Computed values

At the mBEEF level, NbS2 (P-6m2) shows a near-Fermi-level density of states (DOS, window half-width ≈ 0.4 eV) of 0.689 states/eV per atom.
According to DFT-LDA, Pd8SbP2 (C2/m) has a near-Fermi-level density of states (DOS, window half-width ≈ 0.4 eV) of 0.397 states/eV per atom.
According to r2SCAN meta-GGA, Ni6CuCo (P4/mmm) has a total magnetic moment per atom of 0.73 Bohr magnetons per atom.
At the PBEsol+DMFT level, ZrTiGe (P-62m) (under 10 GPa pressure) shows a largest persistent d-electron local moment in the paramagnet of 0.185 μB, a maximum equal-time d-shell moment of 1.636 μB and a quasi-particle mass in units of the bare band mass of 1.153.